CV2, thin (110)-oriented layer, approximately 7 Å thick, with Mo on the outermost V sites by DFT-PBEsol => ⟨dNN⟩ 1.964 Å, height difference Δz between the highest and lowest atoms 5.969 Å, nearest-neighbour separation between a substitutional atom and the host film 1.948 Å
Y8AuGe5 (I-4), As substituting for Ge (site 1 of 2), 1 in 10 by DFT-PBEsol => mean density of states in a window of roughly ±0.4 eV centred on EF 0.587 states/eV per atom
Cs2ZrCl4Br2 (C2/m) by WC (remark: doubtful) => directionally averaged hole effective mass (harmonic mean) 3.235 m₀
Ni5AuInCo intermetallic (Immm) by DFT-PBEsol => net magnetic moment μ 0.46 μB per atom
CdGa4Sb4S (11-20) (R3m), 6.4 Å thin film by DFT-r2SCAN => surface energy 0.54 J/m^2
BaMgAg intermetallic (Pnma), (001) slab, 17.9 Å thin film by HSE12s => work function 2.26 eV
In2Si2O7 (Fd-3m), Cu substituting for Si, 1 in 8 by AM05 => net spin magnetization integrated over the cell 1 μB, max. atomic spin moment ms 0.411 μB
WPt3Cu2 intermetallic (P4/mmm) by DFT-PBEsol (remark: without LO-TO splitting) => highest optical phonon frequency at Γ 234 cm^-1